compound & system & functional & remark & potential energy of interaction with the atoms 2.2 Å apart [eV] & potential energy of interaction with the atoms 2.4 Å apart [eV] & potential energy of interaction with the atoms 2.6 Å apart [eV] \\
\hline
isolated Sc⁰–In⁰ atom pair & lowest state found, referenced to the free atoms & scalar-relativistic PBE0 & not checked against measurements & 0.842 & -0.351 & -0.907 \\